MgIn2SnAs4 in I-42m; GGA-PBEsol (remark: doubtful: the gap is so narrow that the bands may be crossed or inverted); theoretical VBM–CBM gap 0.12 eV
BeMn₃O₆ in No. 146; GGA-PBEsol (remark: without LO-TO splitting); highest phonon wavenumber at q = 0 (without LO–TO splitting) 855 cm-1
Zr₃Bi₂ in No. 166, in the unit cell of Ti₃Bi₂; r²SCAN; mean nearest-neighbour distance 2.905 angstrom; mean Zr-site bond distance (CN = 11) 2.976 angstrom
VNb₂ in No. 65; PET-MAD-S 1.6 (machine-learned potential); mean atomic volume 16.7 Å^3/atom
Au in No. 166; r²SCAN; density of states within about 0.2 eV of the Fermi energy 0.278 states/eV per atom; ⟨v_F⟩ 13.67 10⁵ m/s; Drude ħω_p (rms average over x, y and z) 8.995 eV; ab-plane unscreened plasma frequency 9.059 eV; bare c-axis plasma frequency ω_p,c 8.865 eV; product of resistivity and electron mean free path, averaged over directions 8.564 10⁻¹⁶ Ω m² [observed: Au (Fm-3m): plasma energy = 9 eV (Drude, interband term separate), plasma energy = 9 eV (approximate, Drude plasma energy)]
In4AlPAs4 in R3m, -3% uniaxial strain along [11-20]; GGA-PBEsol; E(ε) − E(0) 6.287 meV per atom; longitudinal stress in uniaxial tension (+) or compression (−) -2.546 GPa
LaHS₂ in No. 11; r²SCAN; lattice parameter a 5.568 angstrom; lattice parameter b 4.489 angstrom; c-axis length 7.575 angstrom; D_calc 3.779 g/cm^3; mean nearest-neighbour distance 2.109 angstrom; conventional unit-cell parameter β 108.7 °
CsKScInCl₆ in No. 146; MACE-MPA-0 (machine-learned potential); G_VRH 6.21 GPa; polycrystalline Young's modulus (Hill) 16.46 GPa; highest zone-center phonon frequency of the computed cell 254.3 cm-1; ΔE_mix vs. R-3 Cs₂ScInCl₆ and R-3 K₂ScInCl₆ 3.788 meV per atom; Poisson's ratio ν_H in the Hill approximation 0.326; polycrystalline P-wave velocity 2.986 km/s